DFT results

clean 2×1 surface of pseudomorphic Si0.5Ge0.5(001) with the Si in-plane lattice parameter (in-plane strain −2.0%), reaction Si2H6(g) → Si2H5* + H* (dissociative adsorption; Si2H5 goes to the Ge atom and H to the Si atom) at the two atoms of one dimer (bare Si and bare Ge), 2.36 nm² surface cell by r2SCAN+rVV10 (remark: one random arrangement of the alloy) -> d(Si–Ge) at the TS (bond formed) 2.86 Å, d(H–Si) at the TS (bond formed) 1.53 Å, TS bond length of the Si–H bond that is cleaved 2.02 Å, lower bound on the imaginary vibrational wavenumber of the transition state 148 cm⁻¹